First-principles data

- Ba2SiSe3F2 (Pnma, no. 62): DFT-r2SCAN magnetization M 0.00 Bohr magnetons per atom